Q: What does transition-state theory on ωB97M-V//r²SCAN+rVV10 give for the reaction [CHO2]* + MoO2Cl2 → Cl* + [CHO2]MoO2Cl at a full inhibitor layer of HCOOH (bound by HCOOH + OH* → CHO2* + H2O; 4.1 per nm²), less one molecule per cell, on amorphous SiO2 with 4.1 OH per nm² (1.45 nm² cell, gas at 10 Pa) (remark: not checked against measurements; one patch of a glass that a learned potential made; the slab has a lower form; with estimated vibrations)?
A: The log10 of the rate constant of the reaction from the adsorbed state in s⁻¹ (400 °C) is 0.4.